| Crystal | Symmetry | Method | Result |
|---|---|---|---|
| ScIn2Al2N5 | Cm | DFT-PBEsol | polycrystalline shear modulus in the Voigt-Reuss-Hill approximation 65.33 GPa; VRH-averaged elastic modulus E 172.5 GPa; ω_max(Γ) of the simulation cell 694.5 cm^-1; isotropic Poisson ratio (VRH) 0.320; polycrystalline P-wave velocity 6.964 km/s; polycrystalline transverse sound velocity 3.583 km/s |
| Au₃AgSn₃ | R3̄ | PET-MAD-S 1.6 (machine-learned potential) | polycrystalline shear modulus in the Voigt-Reuss-Hill approximation 7.98 GPa; VRH-averaged elastic modulus E 23.00 GPa; elastic stiffness coefficient c11 88.96 GPa; elastic stiffness coefficient c12 72.13 GPa; elastic stiffness coefficient c13 41.75 GPa; elastic stiffness coefficient c33 98.19 GPa |